Computed values

Compound & System & Theory & Remark & log₁₀ of the net reaction rate per surface site (s⁻¹) at 250 °C, side reactions ignored & log₁₀ of the net reaction rate per surface site (s⁻¹) at 400 °C, side reactions ignored & log₁₀ of the net reaction rate per surface site (s⁻¹) at 550 °C, side reactions ignored \\
\hline
non-crystalline Si$_{3}$N$_{4}$ with 4.3 surface NH$_{2}$ and 4.3 surface NH per square nanometer & reaction N-H* + MoO2Cl2 → N-MoO2Cl* + HCl at a full inhibitor layer of benzotriazole (bound by benzotriazole + NH2* → C6H4N3* + NH3; 3.4 per nm²), 1.16 nm² cell, gas at 10 Pa & transition-state theory on r2SCAN+rVV10 & not checked against measurements; a higher saddle may lie on the way; an unconfirmed saddle; its edge-sharing tetrahedra may be unusually reactive; one patch of a glass that a learned potential made; other bonds change too; the by-product is still bonded; the slab has a lower form; with estimated vibrations & -9.6 & -7.6 & -6.3 \\